DFT results

Ti at the coincidence-site-lattice interface Cu(111)/bcc Ta(110), 0.78 nm² of interface per solute atom, supercell with 14:10 surface cells, rotation angle 10.2°, in-plane strains in Ta of 3.1% and -2.7% by r2SCAN (remark: not checked against measurements; an idealized interface, with no sites tried inside the Ta) → solute segregation energy to the lowest-energy site from a substitutional site in bulk Cu (negative if bound) -0.33 eV
Mg at the Σ9 (221)[1-10] symmetric tilt grain boundary in fcc Cu, substituting for Cu 0.5 Å from the boundary plane, one solute atom per 0.77 nm² by r2SCAN (remark: this method missed its lab check) → dopant or impurity segregation energy, bulk Cu substitutional site as zero (negative if trapped) 0.06 eV
Bi segregant at the N-terminated Cu(111)/WC-type TaN(0001) coincidence interface, substituting at the most open Cu lattice site, areal density one solute per 0.66 nm², 4:3 cell matching, rotation angle 30°, TaN in-plane strains of -0.6% and -0.6% by r2SCAN (remark: not checked against measurements; an idealized interface, with no sites tried inside the TaN) → dopant or impurity segregation energy, bulk Cu substitutional site as zero (negative if trapped) 0.15 eV
Co at the Cu(111)/TiN(111) coincidence interface with Ti-terminated TiN, on the highest-compression Cu site, 1 solute per 0.66 nm², 4:3 surface-cell ratio, 30° in-plane rotation, TiN under -2.4% and -2.4% strain by r2SCAN (remark: not checked against measurements; an idealized interface, with no sites tried inside the TiN) → dopant or impurity segregation energy, bulk Cu substitutional site as zero (negative if trapped) -0.01 eV
Ni at the metal/ceramic-type coincidence boundary joining Cu(111) to the Si-terminated (111) face of 3C-SiC, solute replacing Cu, d = 1.0 Å from the interface plane, solute density 1/0.72 nm⁻², coincidence cell 13:9, twist 13.9°, ε(SiC) = -1.4%, -1.4% by r2SCAN (remark: not checked against measurements; an idealized interface, with no sites tried inside the SiC) → dopant or impurity segregation energy, bulk Cu substitutional site as zero (negative if trapped) -0.17 eV
Hf-segregated Cu(111)/Ru(0001) coincidence interface, substituting on the most compressed Cu site, one solute atom per 0.72 nm², matched at 13:12 surface cells, rotated by 16.1°, Ru strained by -2.7% and -2.7% by r2SCAN (remark: not checked against measurements; an idealized interface, with no sites tried inside the Ru) → dopant or impurity segregation energy, bulk Cu substitutional site as zero (negative if trapped) -0.02 eV
Ru at the Cu/SiO2 coincidence phase boundary, (111) plane of Cu against the O-terminated (0001) plane of α-quartz SiO2, substituting at the most open Cu lattice site, areal density one solute per 0.66 nm², 4:1 cell matching, rotation angle 0°, SiO2 in-plane strains of 2.8% and 2.8% by r2SCAN (remark: not checked against measurements; an idealized interface, with no sites tried inside the SiO2) → dopant or impurity segregation energy, bulk Cu substitutional site as zero (negative if trapped) 0.73 eV
indium at the commensurate interface between Cu(111) and the Ta-terminated (0001) surface of trigonal Ta2N, substituting at the most open Cu lattice site, areal density one solute per 0.72 nm², 13:9 cell matching, rotation angle 13.9°, Ta2N in-plane strains of -1.2% and -1.2% by r2SCAN (remark: not checked against measurements; an idealized interface, with no sites tried inside the Ta2N) → dopant or impurity segregation energy, bulk Cu substitutional site as zero (negative if trapped) 0.06 eV
interfacial F in the Cu(111)/Si3N4(0001) coincidence interface (beta polymorph of Si3N4), most stable interstitial site, one solute atom per 0.50 nm², matched at 9:1 surface cells, rotated by 0°, Si3N4 strained by -0.3% and -0.3% by r2SCAN (remark: not checked against measurements; an idealized interface, with no sites tried inside the Si3N4) → dopant or impurity segregation energy, bulk Cu substitutional site as zero (negative if trapped) -2.37 eV
Cr at the Cu/α-Al2O3 coincidence phase boundary, (111) plane of Cu against the O-terminated (0001) plane of α-Al2O3, Γ = 1/0.72 atoms/nm², 13:4 interface supercell, twisted by 13.9°, Al2O3 lattice strained -4.2% and -4.2% by PBEsol (remark: not checked against measurements; an idealized interface, with no sites tried inside the Al2O3; a lower, rearranged form isn't counted) → solute segregation energy to the lowest-energy site from a substitutional site in bulk Cu (negative if bound) -3.41 eV